First-principles data

1. MoB3 (R-3m), (0001) surface, ending in half a plane of Mo over 3 B: r²SCAN surface energy σ 3.64 J/m²
2. hafnon (HfSiO4), complex formed by a fluorine-for-oxygen substitution and a phosphorus-for-silicon substitution: r²SCAN lowest obtained energy ΔE_min at 3.3 Å defect spacing and charge +2, measured from the closest-pair configuration -0.92 eV, lowest obtained energy ΔE_min at 3.53 Å defect spacing and charge +2, measured from the closest-pair configuration -0.95 eV, lowest obtained energy ΔE_min at 3.99 Å defect spacing and charge +2, measured from the closest-pair configuration -0.87 eV, lowest obtained energy ΔE_min at 4.34 Å defect spacing and charge +2, measured from the closest-pair configuration -0.98 eV
3. (010) CuS2 surface (Pnnm), terminated by S over Cu: r²SCAN work function Φ 5.30 eV
4. Ag6SiO4(SeO4) (I4_1/amd), vacancy on the silicon sublattice, in equilibrium with the host's decomposition products: r²SCAN with HSE06 band edges formation energy (E_F = E_g/2) 3.78 eV
5. MoxV1−xSi2 (x = 0.762) (P6_222), chemically disordered alloy: r²SCAN mean nearest-neighbour Mo–Si distance 2.61 angstrom, mean nearest-neighbour V–Si distance 2.58 angstrom
6. half-Heusler TiCoAs (F-43m), (110) surface, ending in TiCoAs over TiCoAs, from the bulk band edges: HSE conduction band minimum below the vacuum level 2.82 eV
7. C12H8CoN2O6 (C2/c): r²SCAN+rVV10 computed bandgap in the monolayer limit 0.70 eV, computed monolayer direct band gap 0.70 eV
8. InGaZnO4 (P2/m), complex formed by a nitrogen-for-oxygen substitution and a tin-for-indium substitution, chemically ordered alloy: HSE (+/0) thermodynamic transition level above the valence band edge 0.93 eV, (+/0) thermodynamic transition level below the conduction band edge 2.05 eV
9. I-Cu2WS4, niobium-for-tungsten substitution: DD-RSH-CAM (+/0) thermodynamic transition level above the valence band edge 0.44 eV, (+/0) thermodynamic transition level below the conduction band edge 2.37 eV, (0/-) thermodynamic transition level above the valence band edge 0.73 eV, (0/-) thermodynamic transition level below the conduction band edge 2.07 eV
10. Sr3Te2S (I4/mmm), lanthanum-for-strontium substitution, 4e (0, 0, 0.34), under optimal growth conditions for forming this defect: r²SCAN+rVV10 with HSE06 band edges (remark: further charges may be stable) formation energy at the VBM for charge state +1 -1.68 eV, formation energy at the VBM for charge state 0 0.80 eV
11. C30H26Cu3N4O10 (P-1), (11-1) surface, ending in H (out of C2H2) over COH3 (out of C2O3H4), H, CO2H (out of C2O3H4), 2 C, O, CuH, H, C2H (out of C2H2) and C3NH: r²SCAN+rVV10 outward relaxation of surface H atoms relative to the slab center 0.02 angstrom
12. (110) Sr2BiGaO6 surface (I4/m), terminated by half a layer of Sr2O2 over O, from the bulk band edges: r²SCAN ionization potential 5.25 eV